DFT results

We ran HSE06 at r2SCAN's lattice on interstitial O adjacent to interstitial O in baddeleyite-type hafnia (charge -2, C1 symmetry, local vibrational mode: the only one, mainly a stretch of O-O) (remark: its lab check passed, but had no case like this) and found that its ω_harm is 1049 1/cm.

When the band of the antisymmetric deformation of SiH3 bonded to Si (mixed with the antisymmetric deformation of SiH3 bonded to Ge; 2 modes per cell) at the reacting site after the step Si2H6(g) → SiH3* + SiH3* (at neighbouring atoms of two dimers in one row (bare Si and bare Ge)) on otherwise H-covered Si(001)-2×1 (2.4 nm² cell) is calculated with rev-vdW-DF2 (remark: the product may have lower forms), the harmonic vibrational frequency (intensity-weighted average) is 909 1/cm.